Computed values

Formula	Symmetry	System	Functional	Result
ordered Sn<sub>0.5</sub>Si<sub>2.5</sub>C	Amm2	-	DFT-PBEsol	volume 15.7 Å³ per atom
ScGaAlN<sub>3</sub>	Imm2	-3% biaxial strain in the (001) plane	LAK	computed E<sub>g</sub> 2.04 eV
TaO<sub>2</sub>At	Cmcm	-	r2SCAN+D3(BJ)	formation energy from the elements -2.36 eV/atom
TaMoIr<sub>2</sub>	I-4m2	-	optB88-vdW	DOS within ~0.2 eV of E<sub>F</sub> 0.895 states/eV per atom; average band velocity magnitude at E<sub>F</sub> 4.129 10⁵ m/s
HfIrCu	Cmcm	-2.25% biaxial strain in the (010) plane, other dimensions held	SCAN+rVV10	DOS within ~0.2 eV of E<sub>F</sub> 0.508 states/eV per atom
Cs2SeI4	I4/mmm	-2.4% biaxial strain in the (001) plane	CHGNet 0.3.0+D3(BJ) (machine-learned potential)	volume 48.4 Å³ per atom
Mg5SeTe4	I-4m2	-2% biaxial strain in the (001) plane	PBEsol+SOC	strain energy E<sub>s</sub> 2.818 meV/atom; half-trace of the in-plane stress tensor (compression negative) -0.726 GPa
CaAgZn<sub>2</sub>	R3m	-	DFT (LDA)	formation energy from the elements -0.18 eV/atom
Cd<sub>5</sub>Hg<sub>2</sub>S<sub>6</sub>Se	Imm2	-2% uniaxial strain along [100]	DFT-HSE06	lowest zone-center optical phonon frequency (negative if imaginary) 22.89 cm-1
ordered AgAlSe<sub>1.5</sub>Te<sub>0.5</sub>	C2	-	DFT-PBEsol	electron effective mass m* 0.12 m_0
PtCo<sub>2</sub>Si<sub>2</sub>	P4/mbm	-	DFT-r2SCAN	computed E<sub>g</sub> 0.00 eV
ordered Mg<sub>0.25</sub>Zn<sub>0.75</sub>S<sub>0.625</sub>Se<sub>0.375</sub>	P3m1	-	AM05	computed E<sub>g</sub> 1.68 eV